Calculations on electrons in 2H-WTe2 (P63/mmc) with PBEsol on HSE06 bands + SOC (remark: Along at least one direction, the mobility isn't converged) yield a drift mobility at room temperature of 150 cm2/V·s, a weighted mobility μ_w at room temperature of 310 cm2/V·s, a diffusion coefficient D at room temperature of 3.9 cm²/s, a momentum scattering time (300 K) of 40 fs, a conductivity mass (300 K) of 0.46 mₑ and an all-valley density-of-states mass m_DOS at room temperature of 1.6 mₑ. Calculations on La6O8Se (R-3) with r2SCAN meta-GGA yield a mean on-site force constant Φ_ii of La of 192 N/m, a mean on-site force constant Φ_ii of O of 109 N/m and a mean on-site force constant Φ_ii of Se of 142 N/m.